First-principles data

compound & space group & system & method & remark & mean outward displacement of first-shell atoms from the defect site [Å] & largest host-atom relaxation distance [Å] \\
\hline
cubic strontium copper oxide (SrCu$_3$O$_4$) & #223 & neutral V$_{Cu}$ center, 32 atoms/cell & r2SCAN & - & 0.412 & 0.412 \\
tetragonal Mo-Rh-Cu compound MoRh$_2$Cu & #139 & neutral Cu$_{Rh}$ center, 32 atoms/cell & r2SCAN & - & -0.013 & 0.046 \\
tetragonal Mg-Ni-In compound Mg$_2$NiIn$_8$ & #123 & neutral V$_{Mg}$ center, 33 atoms/cell & r2SCAN & - & -0.053 & 0.066 \\
tetragonal Ti-Rh-Al compound TiRhAl$_5$ & #123 & neutral V$_{Al}$ center (12-fold site), 28 atoms/cell & r2SCAN & - & -0.022 & 0.099 \\
cubic Ti-In compound Ti$_3$In & #225 & neutral Ti$_{In}$ center, 32 atoms/cell & r2SCAN & doubtful & -0.067 & 0.067 \\
rhombohedral cadmium zinc sulfide (Cd$_5$ZnS$_6$) & #146 & neutral V$_{S}$ center (site 1 of 4), 24 atoms/cell & r2SCAN & - & -0.440 & 0.627 \\
Y2Ni2Cu3 & C2/m & neutral Cu-on-Y antisite, 28-atom cell & PBEsol & - & -0.047 & 0.324 \\
Al5P2Sb3 & I-4m2 & neutral Al vacancy (site 2 of 3), 50-atom cell & r2SCAN & - & -0.323 & 0.382 \\
cubic vanadium rhodium antimonide (VRhSb) & #216 & neutral Sb$_{Rh}$ center, 24 atoms/cell & r2SCAN & - & 0.179 & 0.241 \\
trigonal Mg-Ir-Pd compound Mg$_6$IrPd$_2$ & #164 & neutral V$_{Pd}$ center, 36 atoms/cell & r2SCAN & - & -0.002 & 0.245 \\
Hf2Ta3VC6 & P3m1 & neutral C vacancy (site 2 of 6), 48-atom cell & r2SCAN & - & 0.057 & 0.072 \\
Sc4Rh2PtGa & R-3m & neutral Sc vacancy (14-fold site), 32-atom cell & r2SCAN & - & -0.259 & 2.792 \\
tetragonal La-Cu-Ga-Al compound La$_2$CuGa$_4$Al$_3$ & #115 & neutral V$_{La}$ center, 30 atoms/cell & r2SCAN & - & -0.025 & 0.123 \\
tetragonal Zr-Pd-Au compound Zr$_2$PdAu & #123 & neutral Au$_{Pd}$ center, 32 atoms/cell & r2SCAN & - & 0.020 & 0.022 \\
orthorhombic ordered In$_{0.125}$Ga$_{0.25}$Al$_{0.625}$N & #25 & neutral Ga$_{Al}$ center (site 4 of 4), 32 atoms/cell & r2SCAN & - & 0.037 & 0.043 \\
monoclinic Pt-Ni-Al compound Pt$_4$Ni$_3$Al$_2$ & #12 & neutral Al$_{Ni}$ center (next to 3 Al, 3 Ni and 6 Pt), 36 atoms/cell & r2SCAN & - & 0.019 & 0.135 \\
tetragonal francium magnesium hydride (Fr$_2$MgH$_4$) & #139 & neutral V$_{H}$ center (5-fold site), 63 atoms/cell & r2SCAN & - & 0.073 & 0.073 \\
tetragonal lanthanum yttrium tin oxide (La$_2$Y$_2$Sn$_2$O) & #139 & neutral V$_{O}$ center, 35 atoms/cell & r2SCAN & - & 0.062 & 0.062 \\
tetragonal ordered SrAg$_2$Sn$_{0.5}$Ge$_{1.5}$ & #115 & neutral V$_{Ge}$ center (5-fold site), 30 atoms/cell & r2SCAN & - & -0.417 & 2.536 \\
BaPdSnSi2 & I4mm & neutral Si-on-Sn antisite, 25-atom cell & r2SCAN & - & -0.267 & 0.318 \\
monoclinic GaAlS$_2$Se & #8 & neutral Ga$_{Al}$ center, 30 atoms/cell & r2SCAN & - & 0.024 & 0.036 \\
triclinic sodium molybdenum oxide (NaMoO$_2$) & #2 & neutral V$_{O}$ center (site 4 of 4), 32 atoms/cell & r2SCAN & - & -0.058 & 0.406 \\
rhombohedral gallium aluminum antimonide (Ga$_6$AlSb$_7$) & #146 & neutral Al$_{Ga}$ center (site 2 of 2), 28 atoms/cell & r2SCAN & - & 0.012 & 0.013 \\
monoclinic Ba-Pt-Sn compound Ba$_3$Pt$_7$Sn$_2$ & #12 & neutral Ba$_{Pt}$ center (6-fold site), 36 atoms/cell & r2SCAN & - & 0.144 & 0.174 \\